ScMn2Si2 (space group I4/mmm) was studied in DFT-PBEsol, where its bulk modulus equals 153 GPa. Within MACE-MPA-0 (machine-learned potential), Pt5Mg (space group P4/mmm, no. 123) is found to have a bulk modulus of 208 GPa. Sr2GaPO6 (space group Fm-3m, no. 225) was studied in DFT-PBEsol, where its bulk modulus equals 189 GPa. Within DFT-PBEsol, TiMo2CN2 (space group P3m1, no. 156) is found to have a bulk modulus of 334 GPa. Within DFT (LDA), TlInSeBr6 (space group I-4, no. 82) is found to have a bulk modulus of 27 GPa. Within SevenNet-0+D3(BJ) (machine-learned potential), Sr6GeO8 (space group Fm-3m, no. 225) is found to have a bulk modulus of 93 GPa. Within SevenNet-0 (machine-learned potential), ordered Mg0.8Hg0.2O (space group I4/m, no. 87) is found to have a bulk modulus of 150 GPa. Co4AlInGaGe (space group Pmm2, no. 25) was studied in PET-OMat-S (machine-learned potential), where its bulk modulus equals 150 GPa. InAlPSb (space group P2221) was studied in HSEsol, where its bulk modulus equals 66 GPa. Within PET-MAD-S 1.6 (machine-learned potential), ordered RbBr0.75I0.25 (space group Cmmm, no. 65) is found to have a bulk modulus of 12 GPa. Within PET-OMAD-S (machine-learned potential), YInN2 (space group I41/amd, no. 141) is found to have a bulk modulus of 165 GPa. Within DFT-PBEsol, TiCoPtGa (space group I-4m2, no. 119) is found to have a bulk modulus of 211 GPa.